Simulation summary

the reaction AlFI3* → AlFI2* + I* on Al/Ir-terminated IrAl(110) by rev-vdW-DF2 (remark: this method missed its lab check; a bond is so stretched that an adsorbate may be little more than its pieces; the saddle has no imaginary mode on a rigid slab; the barrier may be too low, as DFT didn't follow the whole path) -> ETS − EIS, with the adsorbed reactant as initial state 0.03 eV
splitting of chemisorbed AlBrCl2 into adsorbed AlBrCl and a chlorine adatom on Al-terminated Al3Ta(110) by r²SCAN+rVV10//rev-vdW-DF2 (remark: the same calculation in rev-vdW-DF2 missed its lab check) -> ETS − EIS, with the adsorbed reactant as initial state 0.59 eV, TS energy vs. gas-phase reactant -1.90 eV
decomposition of adsorbed SiI3OCH(CH2N(CH3)2)(CH3) to adsorbed SiI2OCH(CH2N(CH3)2)(CH3) and adsorbed I over the Ni/Si-terminated (111) surface of NiSi by r²SCAN+rVV10//rev-vdW-DF2 (remark: the same calculation in rev-vdW-DF2 missed its lab check; it probably has a faster way to split) -> ETS − EIS, with the adsorbed reactant as initial state 0.38 eV, TS energy vs. gas-phase reactant -1.61 eV
SiCl4(ads) → SiCl3(ads) + Cl(ads) on the Mo(110) surface by rev-vdW-DF2 (remark: this method missed its lab check; the saddle is mainly another motion than the bond's breaking; further bonds break past the saddle) -> ETS − EIS, with the adsorbed reactant as initial state 0.05 eV, TS energy vs. gas-phase reactant -0.62 eV
SiCl2(ads) → SiCl(ads) + Cl(ads) on the Ir(111) surface by optB88-vdW//rev-vdW-DF2 (remark: the same calculation in rev-vdW-DF2 missed its lab check) -> ETS − EIS, with the adsorbed reactant as initial state 0.20 eV, TS energy vs. gas-phase reactant -3.24 eV
the reaction SiH3N(CH3)2* → N(CH3)2* + SiH3* on W(110) by RPBE//rev-vdW-DF2 (remark: it probably has a faster way to split) -> ETS − EIS, with the adsorbed reactant as initial state 0.44 eV, TS energy vs. gas-phase reactant -1.61 eV
reaction C2H2* → 2 CH* on Mo/N-terminated β-Mo2N(001) by optB88-vdW//rev-vdW-DF2 (remark: the same calculation in rev-vdW-DF2 missed its lab check) -> ETS − EIS, with the adsorbed reactant as initial state 1.56 eV, TS energy vs. gas-phase reactant -1.09 eV
reaction Ru(dmbd)(CO)3* → Ru(dmbd)(CO)2* + CO* on Ru(10-15), dmbd: 2,3-dimethylbutadiene by rev-vdW-DF2 (remark: this method missed its lab check; it probably has a faster way to split) -> ETS − EIS, with the adsorbed reactant as initial state 0.36 eV, TS energy vs. gas-phase reactant -3.75 eV
reaction Ti(CH3)(Cp)* → Ti(Cp)* + CH3* on Si-terminated C49-TiSi2(021) (axes a < c < b) by optB88-vdW//rev-vdW-DF2 (remark: the same calculation in rev-vdW-DF2 missed its lab check) -> ETS − EIS, with the adsorbed reactant as initial state 0.32 eV
splitting of N2H4* into 2 NH2* on the rhodium (111) facet bearing an acetylacetonate (acac) adlayer of 1.3 ligands per nm², 1.57 nm² cell, acac: acetylacetonate by r²SCAN+rVV10//rev-vdW-DF2 (remark: the same calculation in rev-vdW-DF2 missed its lab check on clean surfaces' barriers; the slab's lower magnetic state isn't used) -> ETS − EIS, with the adsorbed reactant as initial state 0.61 eV, reverse Ea relative to isolated adsorbed products 1.84 eV
decomposition of adsorbed Al(acac)I2 to adsorbed Al(acac)I plus one I adatom on the Al/Co termination of CoAl(110), acac: acetylacetonate by rev-vdW-DF2 (remark: this method missed its lab check; an adsorbate has partly split; the barrier may be far too high, as the path may not begin at the reactant's lowest pose) -> ETS − EIS, with the adsorbed reactant as initial state 1.00 eV
Ta(HCl)NCl* → TaNCl* + HCl* on the N-terminated ε-TaN(10-11) surface by r²SCAN+rVV10//rev-vdW-DF2 (remark: the same calculation in rev-vdW-DF2 missed its lab check; a reactant or product has no intact minimum) -> ETS − EIS, with the adsorbed reactant as initial state 0.40 eV
the reaction Ti(N(CH3)2)* → Ti(CH3NCH2)* + H* on N/Ti-terminated TiN(100) by RPBE//rev-vdW-DF2 (remark: the barrier may be too low, as DFT didn't follow the whole path; the top lies below the separated reactants or products) -> ETS − EIS, with the adsorbed reactant as initial state 0.46 eV
splitting of chemisorbed CH2CCH2 into adsorbed CH2CCH and a hydrogen adatom on Si-terminated NiSi2(111) by RPBE//rev-vdW-DF2 -> ETS − EIS, with the adsorbed reactant as initial state 1.63 eV, TS energy vs. gas-phase reactant 0.46 eV
the reaction H2O* → OH* + H* on Si-terminated NbSi2(10-12) by optB88-vdW//rev-vdW-DF2 (remark: the same calculation in rev-vdW-DF2 missed its lab check; a lower path, on which other bonds change too, may exist) -> ETS − EIS, with the adsorbed reactant as initial state 0.65 eV, TS energy vs. gas-phase reactant 0.18 eV
CH3N_ads → CH2N_ads + H_ads on aluminum-terminated theta-phase CuAl2(001) by rev-vdW-DF2 (remark: this method missed its lab check) -> ETS − EIS, with the adsorbed reactant as initial state 1.35 eV